Calculated properties

- B4N2PSb in Cm, -3% biaxial strain in the (100) plane: rev-vdW-DF2 (remark: doubtful) strain energy Es 24.77 meV atom⁻¹
- COTe in R3m, +2% uniaxial strain along [11-20]: r²SCAN+D3(BJ) strain energy Es 0.266 meV atom⁻¹, uniaxial normal stress (compression negative) 0.153 GPa
- HgTe3Zn2 in P1, +2.4% uniaxial deformation along [001], cell otherwise fixed: r²SCAN strain energy Es 4.049 meV atom⁻¹, uniaxial normal stress (compression negative) 1.897 GPa
- BiO4Y in I4_1/amd, (001)-plane biaxial strain: -2.4%: PBEsol strain energy Es 11.29 meV atom⁻¹, ⟨σ∥⟩ (tension positive) -4.785 GPa
- alpha-CTa2 in P-3m1, (10-10)-plane biaxial strain: -3%: MACE-MPA-0 (machine-learned potential) strain energy Es 46.71 meV atom⁻¹, ⟨σ∥⟩ (tension positive) -18.83 GPa
- keatite (O2Si), [001] axis strained uniaxially by -1.5%: PBEsol strain energy Es 0.264 meV atom⁻¹, uniaxial normal stress (compression negative) -0.132 GPa
- AgCu8 in P-31m, +1% uniaxial strain along [1-100], other dimensions held: PET-OMat-S (machine-learned potential) strain energy Es 0.762 meV atom⁻¹, uniaxial normal stress (compression negative) 1.928 GPa
- In2Ga2BAs5 in Cm, -1% uniaxial strain along [100]: MACE-MPA-0 (machine-learned potential) strain energy Es 0.681 meV atom⁻¹, uniaxial normal stress (compression negative) -0.922 GPa